At the r2SCAN+rVV10 level, RbSbSe2 (P21/c) (remark: the crystal is unstable) shows an energy required to release solid Se of 0.56 eV atom⁻¹. According to r2SCAN+D4, AgPaSe3 (Cmcm) has an energy required to release solid Se of 0.58 eV atom⁻¹.